Compound, Space group, Case, Method, Remark, Result
SrNiF6, "R-3m, #166", under an applied pressure of 8 GPa, M11, -, computed band gap 9.64 eV
PdCu5, "P-62m, #189", -, DFT (LDA), -, formation energy -0.04 eV per atom
BaSrPb4Te6, C2/m, -1.2% uniaxial strain along [010], HISS+SOC, "doubtful: the step to a band edge, which was taken from another method's bands, may not hold here", computed band gap 1.01 eV
BaPdZn2Si, "I4mm, #107", [110]–[001] shear strain: +1.5%, DFT-PBEsol, without LO-TO splitting, highest zone-center phonon 285 cm⁻¹
In4AuSb5, "R3m, #160", -, DFT-PBEsol, -, density of states within about 0.2 eV of the Fermi level 0.427 states/eV per atom
MoVB4, "Immm, #71", -, DFT (LDA), doubtful: it includes the strain energy of another functional's geometry, formation energy -0.56 eV per atom
In4SeS3, Cm, -1% biaxial strain in the (100) plane, r2SCAN+D3(BJ), -, "energy relative to the unstrained cell 1.628 meV/atom; mean in-plane stress, positive in tension -0.969 GPa"
MgYZn2Pb, "I-4m2, #119", -, SCAN, -, computed band gap 0.00 eV
WCo2Cu, "I4/mmm, #139", -, DFT-PBEsol, -, elastic constant C13 239.2 GPa; elastic constant C33 375.8 GPa; elastic constant C44 165.4 GPa; Poisson's ratio (Hill average) 0.314; longitudinal speed of sound in a polycrystal 5.776 km/s; transverse speed of sound in a polycrystal 3.011 km/s
Y3SbBi2, "P-3m1, #164", -, DFT (LDA), -, volume 28.7 Å³ per atom
Sr2ScNbO6, "C2/m, #12", -, DFT (r2SCAN), doubtful, hole mass (harmonic mean over directions) 2.131 m_e
Ni2AuPb, P4/mmm, -, DFT-PBEsol, -, volume 15.0 Å³ per atom
MgCdTe2, P-4m2, -, DFT (r2SCAN), -, lattice constant a 4.611 Å; lattice constant c 6.484 Å; density 4.722 g/cm³; mean distance to the nearest neighbour 2.807 Å; shortest distance from Mg to its first shell of neighbours 2.795 Å; longest distance from Mg to its first shell of neighbours 2.795 Å
B2 PdAl, -, [110]–[001] shear strain: +1.12%, HSEsol, -, computed band gap 0.00 eV
TaNbMn, "Imma, #74", -, MACE-MPA-0 (machine-learned potential), -, formation energy -0.03 eV per atom
Mo2Ru, "I4/mmm, #139", -, DFT-PBEsol, -, "resistivity times mean free path, ρλ (in the basal plane) 4.434 10⁻¹⁶ Ω m²; resistivity times mean free path, ρλ (along c) 6.164 10⁻¹⁶ Ω m²"
NiAs-type SnCu, -, -, DFT (LDA), -, density of states within about 0.2 eV of the Fermi level 0.320 states/eV per atom; mean Fermi velocity 11.71 10⁵ m/s
ZrTaSi, "Fmmm, #69", -, DFT (r2SCAN), -, electron-phonon coupling constant λ 0.366; electrons' mean free path at 300 K 5.789 nm
HfAlC2, P4/mmm, +1.2% uniaxial strain along [001], hybrid DFT (HSE06), without LO-TO splitting, highest zone-center phonon 633 cm⁻¹
NaScAg2Cl6, "R3, #146", (0001) in-plane biaxial strain of -0.75%, DFT (r2SCAN), -, lattice constant a 6.719 Å; lattice constant c 18.26 Å; density 3.463 g/cm³; mean distance to the nearest neighbour 2.552 Å; shortest distance from Ag to its first shell of neighbours 2.633 Å; longest distance from Ag to its first shell of neighbours 2.933 Å
Sc6NiRu2Ir3, "C2/m, #12", "+3% uniaxial deformation along [010], cell otherwise fixed", hybrid DFT (HSE06), -, computed band gap 0.00 eV
Y6Al2O, "Fm-3m, #225", -, revTPSS, doubtful: it includes the strain energy of another functional's geometry, formation energy -0.85 eV per atom
InGaPSb, "Pmm2, #25", (100) in-plane biaxial strain of +1%, WC, -, "energy relative to the unstrained cell 2.042 meV/atom; mean in-plane stress, positive in tension 1.186 GPa"
BaPdCdGa, "R3m, #160", +1% uniaxial strain parallel to [0001], PET-OMAD-S (machine-learned potential), -, volume 25.8 Å³ per atom
RbKAu2SeS, "Amm2, #38", (001) in-plane biaxial strain of -0.5%, PBEsol+SOC, -, computed band gap 1.69 eV
CaSn3Se4, "Cmmm, #65", -, MS2, -, computed band gap 0.00 eV
Lu2Sn, P63/mmc, -, hybrid DFT (HSE06), -, density of states within about 0.2 eV of the Fermi level 1.082 states/eV per atom
MoNbCN, "P21/m, #11", -, DFT (r2SCAN), -, density 8.210 g/cm³; mean distance to the nearest neighbour 2.128 Å; lattice constant a 5.357 Å; lattice constant b 3.157 Å; lattice constant c 5.368 Å; β of the conventional cell 106.8 °
Ga2Si2O7, "C2/m, #12", -, PBEsol+D3(BJ), -, computed band gap 3.79 eV
FeCo2Ni5, "P2/m, #10", -, DFT-PBEsol, -, formation energy -0.02 eV per atom
W2RuNi, "Pmm2, #25", "+2% uniaxial deformation along [001], cell otherwise fixed", AM05, -, computed band gap 0.00 eV
Hg5S4Se, I4/mmm, on the lattice of Pb5S4Se, r2SCAN+rVV10, -, density of states within about 0.2 eV of the Fermi level 0.660 states/eV per atom